Simulation summary

At the PBEsol on HSE06 geometries level, Si on Al's site next to Ti on Al's site in wurtzite AlN (P63mc) (charge -1, spin 3/2, about C1 symmetry, nucleus: Al with 4 N at 1.80 to 1.90 Å, 3.19 Å from the atom with the most spin) shows a ²⁷Al nuclear quadrupole coupling constant (NQCC) of -5.20 MHz and a Voronoi atomic spin population ρ of 0.020 electrons.